At the r2SCAN+D3(BJ) level, an ultrathin sheet of NbSeSBr2 (space group C2/m) (number of layers: 1) shows an average nearest-neighbor distance of 2.460 Å, a thickness d from the bottommost to the topmost atom of 4.052 Å, a unit cell dimension a of 6.666 Å and a b-axis length of 11.53 Å.
According to PBEsol, the (11-20) facet of Mg<sub>3</sub>P<sub>2</sub> (magnesium phosphide) (space group P-3m1, No. 164) (8.3 Å thick film) has an average nearest-neighbor distance of 2.544 Å, an extent of the slab's atomic coordinates along the surface normal of 6.385 Å and a minimum distance between any two atoms of 2.502 Å.
According to PBE, a 2D sheet of ordered PdTe<sub>0.5</sub>Se<sub>0.5</sub>S has an average nearest-neighbor distance of 2.350 Å, a thickness d from the bottommost to the topmost atom of 1.605 Å, a unit cell dimension a of 5.696 Å, a b-axis length of 5.862 Å, an average bond length from Se to its 3 closest atoms of 2.405 Å and an average bond length from S to its 3 closest atoms of 2.363 Å.
According to r²SCAN, the (100) surface of epsilon-Ag3Sn (space group Pmmn) (9.6 Å film) has an average nearest-neighbor distance of 2.931 Å, an extent of the slab's atomic coordinates along the surface normal of 7.376 Å and a minimum distance between any two atoms of 2.907 Å.
According to PBE, the (110) facet of PtCuAl<sub>4</sub> intermetallic (space group Cmme, No. 67) (4.5 Å thick film) has an average nearest-neighbor distance of 2.552 Å, an extent of the slab's atomic coordinates along the surface normal of 2.766 Å and a minimum distance between any two atoms of 2.533 Å.
According to PBEsol, the (111) facet of fluorite-type CoSi<sub>2</sub> (space group Fm-3m, No. 225) (9.2 Å thick film) has an average nearest-neighbor distance of 2.292 Å, an extent of the slab's atomic coordinates along the surface normal of 7.542 Å and a minimum distance between any two atoms of 2.273 Å.
According to PBE, the (010) facet of CoNiSi<sub>2</sub> (cobalt nickel silicide) (space group Pmc2<sub>1</sub>, No. 26) (17.5 Å thick film) has an average nearest-neighbor distance of 2.264 Å, an extent of the slab's atomic coordinates along the surface normal of 16.49 Å and a minimum distance between any two atoms of 2.213 Å.
At the PBEsol level, the (10-10) surface of PbSnS2 (space group R-3m) (4.8 Å film) shows an average nearest-neighbor distance of 2.612 Å, an extent of the slab's atomic coordinates along the surface normal of 4.045 Å and a minimum distance between any two atoms of 2.559 Å.
At the PBEsol level, the (010) facet of Ca<sub>3</sub>MnO<sub>4</sub> (calcium manganese oxide) (space group C2/m, No. 12) (8.3 Å thick film) shows an average nearest-neighbor distance of 2.166 Å, an extent of the slab's atomic coordinates along the surface normal of 6.609 Å and a minimum distance between any two atoms of 1.917 Å.
At the PBE level, a (010) film of TiMo (about 12 Å thick ({110} on the underlying cubic axes), with Ta for the outermost Ti) shows an average nearest-neighbor distance of 2.680 Å, a thickness d from the bottommost to the topmost atom of 9.423 Å and a substituent–host nearest-neighbor distance in the film of 2.684 Å.
According to r²SCAN, the (110) facet of zinc blende AlAs (8.0 Å thick film) has an average nearest-neighbor distance of 2.429 Å, an extent of the slab's atomic coordinates along the surface normal of 6.477 Å and a minimum distance between any two atoms of 2.419 Å.
At the PBEsol level, the (110) facet of ScTaGaAl intermetallic (space group Pmm2, No. 25) (9.4 Å thick film) shows an average nearest-neighbor distance of 2.731 Å, an extent of the slab's atomic coordinates along the surface normal of 7.599 Å and a minimum distance between any two atoms of 2.597 Å.
At the PBE level, the (11-20) facet of NiAs-type SnIr (8.1 Å thick film) shows an average nearest-neighbor distance of 2.650 Å, an extent of the slab's atomic coordinates along the surface normal of 6.070 Å and a minimum distance between any two atoms of 2.634 Å.
According to rev-vdW-DF2, a sheet of graphite (C) (space group P63/mmc) (4 layers) has an average nearest-neighbor distance of 1.423 Å, a thickness d from the bottommost to the topmost atom of 9.958 Å and a mean interlayer spacing ⟨d⟩ of 3.319 Å.
At the LDA level, the (11-20) surface of ScGaN2 (space group R-3m) (9.3 Å film) shows an average nearest-neighbor distance of 2.019 Å, an extent of the slab's atomic coordinates along the surface normal of 7.737 Å and a minimum distance between any two atoms of 1.977 Å.
According to PBEsol, the (11-20) facet of TiSiC<sub>2</sub> (space group P3m1, No. 156) (9.7 Å thick film) has an average nearest-neighbor distance of 1.879 Å, an extent of the slab's atomic coordinates along the surface normal of 8.448 Å and a minimum distance between any two atoms of 1.792 Å.
According to PBEsol, the (100) facet of KLaHf<sub>2</sub>O<sub>6</sub> (potassium lanthanum hafnium oxide) (space group I-42m, No. 121) (11.4 Å thick film) has an average nearest-neighbor distance of 2.120 Å, an extent of the slab's atomic coordinates along the surface normal of 10.49 Å and a minimum distance between any two atoms of 1.944 Å.
According to PBE, the (11-20) facet of MgCd<sub>2</sub>Te<sub>3</sub> (magnesium cadmium telluride) (space group P3m1, No. 156) (9.3 Å thick film) has an average nearest-neighbor distance of 2.795 Å, an extent of the slab's atomic coordinates along the surface normal of 7.512 Å and a minimum distance between any two atoms of 2.763 Å.
According to PBE, the (001) surface of CdSnO3 (space group C2/m) (7.2 Å film) has an average nearest-neighbor distance of 2.071 Å, an extent of the slab's atomic coordinates along the surface normal of 7.150 Å and a minimum distance between any two atoms of 2.042 Å.
At the PBE level, the (110) facet of chalcopyrite InLiTe<sub>2</sub> (space group I-42d, No. 122) (6.9 Å thick film) shows an average nearest-neighbor distance of 2.742 Å, an extent of the slab's atomic coordinates along the surface normal of 5.099 Å and a minimum distance between any two atoms of 2.675 Å.
At the PBE level, the (10-10) facet of CoCu intermetallic (space group P-3m1, No. 164) (6.5 Å thick film) shows an average nearest-neighbor distance of 2.452 Å, an extent of the slab's atomic coordinates along the surface normal of 4.991 Å and a minimum distance between any two atoms of 2.389 Å.
At the PBEsol level, the (010) facet of ordered LiCl<sub>0.75</sub>Br<sub>0.25</sub> (space group C2/m, No. 12) (7.3 Å thick film) (remark: doubtful) shows an average nearest-neighbor distance of 2.378 Å and a minimum distance between any two atoms of 2.332 Å.
According to r²SCAN, the (010) surface of CdHg2Zn2Te5 (space group Imm2) (4.5 Å film) has an average nearest-neighbor distance of 2.666 Å, an extent of the slab's atomic coordinates along the surface normal of 3.017 Å and a minimum distance between any two atoms of 2.565 Å.
According to PBE+D3(BJ), an ultrathin sheet of tungsten vanadium sulfide (WVS4) (space group C2/m) (3-layer slab) has an average nearest-neighbor distance of 2.357 Å, a thickness d from the bottommost to the topmost atom of 14.88 Å and a mean interlayer spacing ⟨d⟩ of 5.909 Å.